Crystal	Case	Method	Remark	Result
gaseous BiBr3	name: bismuth tribromide	PBE0-D3(BJ)//ωB97X-D3(BJ)	not checked against measurements	ionisation energy (vertical) 9.85 eV; ionization energy (adiabatic) 9.58 eV; EA (vertical) 1.64 eV; adiabatic electron affinity 2.44 eV; anion vertical electron detachment energy (VEDE) 3.73 eV
gaseous NiH	name: nickel monohydride	r²SCAN-D4//ωB97X-D3(BJ)	not checked against measurements	ionisation energy (vertical) 8.53 eV; ionization energy (adiabatic) 8.54 eV; EA (vertical) 0.57 eV
gaseous In(tBu)3	name: tris(tert-butyl)indium	B2GP-PLYP-D3(BJ)//ωB97X-D3(BJ)	not checked against measurements	ionisation energy (vertical) 7.45 eV; ionization energy (adiabatic) 6.72 eV; adiabatic electron affinity 0.62 eV; anion vertical electron detachment energy (VEDE) 1.18 eV
gaseous AlMe2(StBu)	name: (tert-butanethiolato)dimethylaluminium	PBE0-D3(BJ)//ωB97X-D3(BJ)	not checked against measurements	ionisation energy (vertical) 8.65 eV; ionization energy (adiabatic) 8.08 eV; adiabatic electron affinity 0.25 eV; anion vertical electron detachment energy (VEDE) 1.20 eV
gaseous SnMe(OMe)	name: methoxo(methyl)tin	PBE0-D3(BJ)//ωB97X-D3(BJ)	not checked against measurements	ionisation energy (vertical) 8.25 eV; ionization energy (adiabatic) 7.96 eV; EA (vertical) 0.57 eV; adiabatic electron affinity 0.72 eV; anion vertical electron detachment energy (VEDE) 0.90 eV
gaseous AlH(OH2)	name: aquahydridoaluminium	B2GP-PLYP-D3(BJ)//ωB97X-D3(BJ)	not checked against measurements; a structure keeps a stray imaginary mode	ionisation energy (vertical) 6.99 eV; ionization energy (adiabatic) 6.70 eV; adiabatic electron affinity (AEA) with the anion as a loose complex of fragments 0.17 eV
gaseous SiMe2(OMe)2	name: dimethoxydimethylsilane	PBE0-D3(BJ)//ωB97X-D3(BJ)	not checked against measurements	ionisation energy (vertical) 9.65 eV; ionization energy (adiabatic) 9.08 eV
gaseous SiClI3	name: chlorotriiodosilane	PBE0-D3(BJ)//ωB97X-D3(BJ)	-	ionisation energy (vertical) 9.16 eV
gaseous GaCl2(SMe)	name: dichloro(methanethiolato)gallium	r²SCAN-D4//ωB97X-D3(BJ)	not checked against measurements	ionisation energy (vertical) 9.62 eV; ionization energy (adiabatic) 9.26 eV; EA (vertical) 0.17 eV; adiabatic electron affinity 1.58 eV; anion vertical electron detachment energy (VEDE) 2.71 eV
gaseous CoO(OH)2	name: dihydroxooxocobalt	r²SCAN-D4//ωB97X-D3(BJ)	not checked against measurements; the double hybrid and the other functionals disagree	ionisation energy (vertical) 10.15 eV
gaseous Rh(allyl)2	name: bis(allyl)rhodium	CCSD(T)//ωB97X-D3(BJ)	not checked against measurements	ionisation energy (vertical) 7.27 eV; ionization energy (adiabatic) 6.27 eV; EA (vertical) 1.31 eV; adiabatic electron affinity 1.62 eV; anion vertical electron detachment energy (VEDE) 1.77 eV
gaseous Co(OMe)2	name: dimethoxocobalt	PBE0-D3(BJ)//ωB97X-D3(BJ)	not checked against measurements	ionisation energy (vertical) 8.51 eV; ionization energy (adiabatic) 8.29 eV; EA (vertical) 0.82 eV; adiabatic electron affinity 1.16 eV; anion vertical electron detachment energy (VEDE) 1.50 eV
gaseous WH2F4	name: tetrafluorodihydridotungsten	PBE0-D3(BJ)//ωB97X-D3(BJ)	not checked against measurements	ionisation energy (vertical) 11.78 eV; adiabatic ionization energy (rearranged cation) 8.78 eV; EA (vertical) 1.99 eV; adiabatic electron affinity 2.47 eV; anion vertical electron detachment energy (VEDE) 3.09 eV
gaseous SiHMe3	name: trimethylsilane	ωB97M-V//ωB97X-D3(BJ)	not checked against measurements	ionisation energy (vertical) 10.73 eV; ionization energy (adiabatic) 9.62 eV
gaseous Sn(O)H	name: hydridooxotin	CCSD(T)//ωB97X-D3(BJ)	not checked against measurements	ionisation energy (vertical) 9.61 eV; adiabatic ionization energy (rearranged cation) 4.72 eV; EA (vertical) 2.36 eV; adiabatic electron affinity 2.45 eV; anion vertical electron detachment energy (VEDE) 2.47 eV
gaseous Sc(NH2)	name: amidoscandium	CCSD(T)//ωB97X-D3(BJ)	not checked against measurements; spin-contaminated; not a one-electron transition, so may not be a spectrum's first strong band	ionisation energy (vertical) 6.48 eV